{"compound": "In₃PS₃", "space_group": "No. 31", "system": "calculated at 300 K", "method": "r²SCAN+rVV10", "median speed (heat carriers along the best direction) [km/s]": 1.5, "median lifetime (heat carriers along the best direction) [ps]": 16}
{"compound": "Hf2Se3S", "space_group": "Pmn21", "system": "at 300 K", "method": "r²SCAN+rVV10", "median speed (heat carriers along the best direction) [km/s]": 2.4, "median lifetime (heat carriers along the best direction) [ps]": 22}
{"compound": "CsFe(SO₄)₂", "space_group": "No. 147", "system": "calculated at 300 K", "method": "r²SCAN+U", "median speed (heat carriers along the worst direction) [km/s]": 1.5, "median lifetime (heat carriers along the worst direction) [ps]": 4.7}
{"compound": "TeO₃", "space_group": "No. 182", "system": "calculated at 300 K", "method": "r2SCAN", "median speed (heat carriers along the best direction) [km/s]": 3.3, "median lifetime (heat carriers along the best direction) [ps]": 19}